Compound, System, Method, Remark, Fermi-referenced Ru 3d5/2 XPS binding energy calibrated to a single measured peak [eV], Ru 3d5/2 CLS relative to the substrate component [eV]
bare Ru(0001), "surface Ru atom (bonded to 9 Ru, and to N of the adsorbate; 0.1 Å above the adsorbate-free surface's top heavy atom) beside intact adsorbed MeNH2, coverage 0.99 per nm²", RPBE ΔSCF on r2SCAN+rVV10 geometries, "its lab check passed, but had no case like this", 279.85, -0.15